Calculated properties

Formula, System, Theory, Result
the gas-phase ligand exchange RhF6 + Al(C2H5)3 → Rh(C2H5)F5 + Al(C2H5)2F, -, ωB97X-D3(BJ), "Al-F distance (new bond, second product) 1.67 Å; BO_Mayer(Al–F) of the new bond in product 2 1.06; Hirshfeld partial charge q(Al) in the second product 0.63 e"
intermediate complex in the ligand exchange Mo(CH₃)₃F₃ + Al(CH₃)₃ → Mo(CH₃)₄F₂ + Al(CH₃)₂F in the gas phase, "S = 0, new bonds formed and old bonds not yet broken", ωB97X-D3(BJ), Al–F separation for the bond created by the reaction 1.76 Å; bond order (Mayer) of the Al–F bond formed on going from reactants to products 0.64